{"compound": "BeZnS2 (beryllium zinc sulfide)", "space_group": "Pmc2_1, No. 26", "method": "SG4", "remark": "doubtful", "average electron effective mass [mₑ]": 0.38}
{"compound": "SrZnNBr", "space_group": "R-3m, No. 166", "method": "DFT (PBEsol)", "average electron effective mass [mₑ]": 0.18}
{"compound": "ordered Ba1.5Sr0.5H3Br", "space_group": "Cm, No. 8", "method": "DFT (r2SCAN)", "remark": "doubtful", "average electron effective mass [mₑ]": 0.54}
{"compound": "TlHI2", "space_group": "C2/c, No. 15", "method": "TASK", "average electron effective mass [mₑ]": 0.54}